Computed values

Ta3CN2 (space group C2/m), -1% uniaxial strain along [100] by PET-OMAD-S (machine-learned potential) => V/N 10.6 A^3/atom
LaGe2NbO6 (space group Amm2) by SevenNet-0+D3(BJ) (machine-learned potential) => lowest ω_opt(Γ) (< 0 if imaginary) 40.79 cm^-1